Simulation summary

NbRh<sub>2</sub>Al, film, in (110) orientation,, about 8 Å thick, with Sn for the outermost Al by BEEF-vdW → density of states N(E) averaged over approximately E<sub>F</sub> ± 0.2 eV 0.758 states/eV per atom